PBEsol gives Au substituting for Ag in tetragonal AgGa₆Sn (P4/mmm, No. 123) (sublattice concentration 1/4) a density of electronic states g(E) within roughly 0.4 eV on either side of the Fermi level of 0.371 states/eV per atom.
HSEsol predicts that the (11-20) surface of ScInAl2N4 (P3m1) (5.0 Å film) has a calculated minimum direct band gap of 2.028 eV.
r2SCAN gives the (110) surface of Heusler MnRu2Ga (Fm-3m) (4.2 Å film) (remark: not the ground state; doubtful) a mean nearest-neighbour (NN) spacing of 2.595 angstrom, a film thickness measured between the outermost atomic centers of 2.702 angstrom and a minimum atomic pair distance r_min of 2.594 angstrom.
r2SCAN gives N substituting for S (site 1 of 3) in trigonal Cd₅ZnS₆ (P31m, No. 157) (sublattice concentration 1/18) a substitution energy E_sub of 4.03 eV.
LDA (VWN) gives a sheet of CdHgTe2 (P21/c) (2 layers) a calculated E_gap of 0.78 eV.
PET-OMat-S (machine-learned potential) predicts that orthorhombic Ni₂Cu₂AlIn₂ (Amm2, No. 38) has a V/N of 14.5 A^3/atom.
PBEsol predicts that P substituting for Se (next to 3 Mg and 1 Zn) in trigonal MgCd₂ZnSe₄ (P3m1, No. 156) (sublattice concentration 1/16) (remark: doubtful: the moment doesn't fit the electron count, so bands are partly filled on this k-mesh) has a net magnetic moment of the simulation cell (spin only) of 0.679 μ_B and a highest spin moment of any atom of 0.165 μ_B.
HISS predicts that the monoclinic SrAgVTe₃ (100) surface (P2₁/m, No. 11) (d_slab = 7.6 Å) has a magnetic moment of 0.33 μB/atom.
TASK gives the orthorhombic MoSi₂ (001) surface (Pnma, No. 62) (d_slab = 12.5 Å) a density of electronic states g(E) within roughly 0.2 eV on either side of the Fermi level of 0.153 states/eV per atom.
rSCAN predicts that a sheet of Y2CI2 (R-3m) (2 layers) has a calculated E_gap of 0.77 eV.
PBEsol gives Si substituting for In (4-fold site) in rhombohedral MgSnIn₄S₈ (R3m, No. 160) (sublattice concentration 1/8) a density of electronic states g(E) within roughly 0.4 eV on either side of the Fermi level of 0.205 states/eV per atom.
HSE06 gives the orthorhombic InGa₂N₂As (010) surface (Imm2, No. 44) (d_slab = 7.3 Å) a work function Φ of 3.76 eV.
PBEsol predicts that Ta substituting for Sc in cubic ScAu₂Zn (Fm3̄m, No. 225) (sublattice concentration 1/8) has a density of electronic states g(E) within roughly 0.4 eV on either side of the Fermi level of 0.461 states/eV per atom.
r2SCAN gives the tetragonal ScZrS (100) surface (P4/nmm, No. 129) (d_slab = 3.6 Å) a surface energy of 1.42 J m⁻².
mBEEF gives NdP (Fm-3m) (remark: doubtful: the cell isn't fully relaxed) a highest spin moment of any atom of 2.804 μ_B. In the lab, it shows an ordered moment of 1.8 μB (cubic, for Nd, 4.2 K).
HISS gives the orthorhombic TiCo₂NiSi₂ (100) surface (Pmn2₁, No. 31) (d_slab = 5.4 Å) (remark: doubtful: it includes the strain energy of another functional's geometry) a surface energy of 2.54 J m⁻².
HSE06 predicts that the tetragonal Al₂GeTe (110) surface (I4̄2d, No. 122) (d_slab = 19.0 Å) has a mean nearest-neighbour (NN) spacing of 2.517 angstrom, a film thickness measured between the outermost atomic centers of 17.76 angstrom and a minimum atomic pair distance r_min of 2.438 angstrom.
PET-MAD-S 1.6 (machine-learned potential) predicts that trigonal Ti₉Zn₃C₂N (P3̄m1, No. 164) has an incompressibility of 157 GPa.
HISS predicts that cubic Ru₄Cu₃O₁₂ (Im3̄, No. 204) has a density of electronic states g(E) within roughly 0.4 eV on either side of the Fermi level of 0.111 states/eV per atom.
HSE06 predicts that the (100) surface of MgCdS2 (Pna21) (10.6 Å film) has a surface energy of 0.47 J m⁻².
HSE06 predicts that rhombohedral Y₅Sc₃As₈ (R3̄m, No. 166) has a V/N of 22.9 A^3/atom.
optB88-vdW predicts that the rhombohedral Ti₂Ir₃Sn₂ (112̄0) surface (R3m, No. 160) (d_slab = 6.6 Å) has a work function Φ of 4.54 eV.
PBEsol predicts that trigonal CoPt₂O₆ (P3̄1m, No. 162) has an incompressibility of 151 GPa.
PBEsol gives tetragonal Cs₂RhBr₅ (P4/mmm, No. 123) a length of lattice vector a of 7.490 angstrom, a length of lattice vector c of 5.096 angstrom, a density ρ of 4.463 g/cm³, a mean nearest-neighbour (NN) spacing of 2.785 angstrom and an avg. distance from Rh to its 6 NNs of 2.499 angstrom.